Crystal	Case	Theory	Remark	Result
bare rutile GeO2(110)	ordered monolayer of the amine C10H6F17N (R-NH2 → RNH2*, R = 1H,1H,2H,2H-perfluorodecyl), 2.8 molecules/nm², 1 per cell	rev-vdW-DF2	sensitive to the slab's thickness	tail gauche bond count 0 per cell; mean number of adsorbate–substrate bonds 1 per molecule; distance from the adsorbed molecule's N to the surface Ge it is bonded to 2.09 Å
hydroxylated m-ZrO2(-111), 4.5 bridging OH groups per nm²	ordered monolayer of the aminosilane C16H37NSi (O-H* + R-SiMe2(NMe2) → O-SiMe2R* + HNMe2, R = dodecyl), 2.25 molecules/nm², 1 per cell	rev-vdW-DF2	includes a rearrangement of the surface	tail gauche bond count 0 per cell; mean number of adsorbate–substrate bonds 1 per molecule; distance from the adsorbed molecule's Si to the surface O it is bonded to 1.66 Å